First-principles data

With PET-OMat-S (machine-learned potential), we obtain for orthorhombic Fe₄Pt₂Au₃ (Imm2, #44) (remark: without LO-TO splitting) an ω_max(Γ) of 205 cm-1.
With r2SCAN, we obtain for trigonal Na₃CrBr₆ (P3̄1c, #163) (at the lattice parameters of Na₃CrCl₆) (remark: without LO-TO splitting) an ω_max(Γ) of 304 cm-1.
With PBEsol, we obtain for tetragonal CsLaSn₂O₆ (P4/mmm, #123) (remark: without LO-TO splitting) an ω_max(Γ) of 698 cm-1.
Calculations on NaSeO4 (P-1) with MACE-MPA-0 (machine-learned potential) (remark: without LO-TO splitting) yield an ω_max(Γ) of 836 cm-1.
With SevenNet-l3i5 (machine-learned potential), we obtain for tetragonal Ag₂CuAl₃ (P4/mmm, #123) (remark: doubtful: it relaxed to a cell whose proportions differ from the given one's by over 8%; without LO-TO splitting) an ω_max(Γ) of 232 cm-1.
With SevenNet-0 (machine-learned potential), we obtain for trigonal Ba₂SrZr₂TiO₉ (P3̄m1, #164) (remark: without LO-TO splitting) an ω_max(Γ) of 783 cm-1.
Calculations on Ag2CdSiS4 (Pmn21) with PET-OMAD-S (machine-learned potential) (remark: without LO-TO splitting) yield an ω_max(Γ) of 511 cm-1.
Calculations on monoclinic Ca₄Cd₂As₂BiSb (Cm, #8) with PET-OMAD-S+D3(BJ) (machine-learned potential) (remark: without LO-TO splitting) yield an ω_max(Γ) of 235 cm-1.
Calculations on tetragonal LaPd₆As (P4/mmm, #123) with PBEsol (remark: without LO-TO splitting) yield an ω_max(Γ) of 194 cm-1.
With MACE-MPA-0 (machine-learned potential), we obtain for trigonal Ta₃Ru₃Cu₄ (P3m1, #156) (remark: without LO-TO splitting) an ω_max(Γ) of 196 cm-1.
With HSE12s, we obtain for Ti2TaMoRh2 (P4mm) (remark: without LO-TO splitting) an ω_max(Γ) of 278 cm-1.
Calculations on CsScS2 (P63/mmc) with r2SCAN (remark: without LO-TO splitting) yield an ω_max(Γ) of 363 cm-1.
With PBEsol, we obtain for hexagonal Y₃RuZn₃Ge₂ (P6̄2m, #189) (remark: without LO-TO splitting) an ω_max(Γ) of 218 cm-1.
With MACE-MPA-0 (machine-learned potential), we obtain for MoWRu2Co4 (Amm2) (remark: without LO-TO splitting) an ω_max(Γ) of 233 cm-1.
Calculations on tetragonal Fe₅GaPb₂ (I4/mmm, #139) with PET-OMat-S (machine-learned potential) (remark: without LO-TO splitting) yield an ω_max(Γ) of 216 cm-1.
Calculations on W3Pt2 (P63/mmc) with SevenNet-0 (machine-learned potential) (remark: without LO-TO splitting) yield an ω_max(Γ) of 199 cm-1.